Computed values

ZrHfGe2O8 [C2], indium on the germanium site (In_{Ge}) (site 1 of 2), site fraction 1/4; PBEsol (remark: doubtful: it relaxed to a cell whose proportions differ from the given one's by over 8%); energy of substitution: 2.97 eV
Zn5S3Se2 [I-4m2], gallium on the zinc site (Ga_{Zn}) (next to 4 S), site fraction 1/25; PBEsol+D3(BJ) (remark: doubtful: it includes the strain energy of another functional's geometry); energy of substitution: 1.36 eV
BN, germanium on the boron site (Ge_{B}) in a sheet, site fraction 1/16; MACE-MPA-0 (machine-learned potential); energy of substitution: 4.07 eV
MgZnSnO4 [Imma], Bi substituting for Sn, 1 in 4; PET-OMat-S (machine-learned potential); energy of substitution: 2.73 eV
Ge6Si [C2/m], Sb substituting for Ge (site 3 of 6), 1 in 36; r²SCAN; energy of substitution: 1.07 eV
BiSnSbTe4 [R3m], lead on the bismuth site (Pb_{Bi}), site fraction 1/4; LDA (remark: doubtful: it includes the strain energy of another functional's geometry); energy of substitution: -0.13 eV
Ge2SiC [P3m1], antimony on the germanium site (Sb_{Ge}) (next to 1 C), site fraction 1/18; LDA; energy of substitution: 1.88 eV
Ga3InAs4 [Amm2], zinc on the indium site (Zn_{In}), site fraction 1/4; r²SCAN; energy of substitution: 0.44 eV
CuGaI4 [I-4], Sn substituting for Ga, 1 in 5; PBE; energy of substitution: 0.89 eV
InBP2 [R3m], lead on the indium site (Pb_{In}), site fraction 1/7; LDA (remark: doubtful: it includes the strain energy of another functional's geometry); energy of substitution: 1.56 eV
Sn2Si4CGe5 [P1], indium on the tin site (In_{Sn}) (site 1 of 2), site fraction 1/4; SevenNet-0 (machine-learned potential) (remark: doubtful: it relaxed to a cell whose proportions differ from the given one's by over 8%); energy of substitution: -0.09 eV
Mo2W2S5Se3 [P3m1], chlorine on the sulfur site (Cl_{S}) (site 4 of 5), site fraction 1/15; SevenNet-l3i5+D3(BJ) (machine-learned potential); energy of substitution: 0.48 eV